Simulation summary

one F atom replacing one O atom in a-InGaZnO₄ at a reduced density of 5.53 g/cm³, Fermi level at the conduction band edge, reference states ½F₂ and ½O₂, oxygen site with original nearest neighbors Zn (1.98 Å) and In (2.15, 2.40, 2.40 Å) / DFT (r2SCAN) (remark: a learned potential made the glass; not checked against measurements; one site in one model; in a larger cell the conduction band may take its electrons) / energy required to form the defect in charge state -1 -0.06 eV
amorphous SiO₂ film surface with an areal OH density of 4.1/nm², reaction C2H3O2* + H2 → AcOH + H* at a full inhibitor layer of acetic acid (bound by AcOH + OH* → C2H3O2* + H2O; 3.4 per nm²), in-plane cell area 1.45 nm² / HSE06-D3(BJ)//r2SCAN+rVV10 (remark: r2SCAN+rVV10 missed its lab check on layers' densities and losses; one patch of a glass that a learned potential made; the slab has a lower form) / activation barrier from the adsorbed state 1.72 eV / energy of the transition state with respect to the separated reactants 1.60 eV / energy of the adsorbed products relative to the separated reactants 0.54 eV / reaction energy including product desorption, relative to the separated reactants 1.04 eV / ΔE_des (gaseous product) 0.50 eV